Simulation summary

PdAu2Sn4 in #166 | LDA | density of states within about 0.2 eV of the Fermi level 0.421 states/eV per atom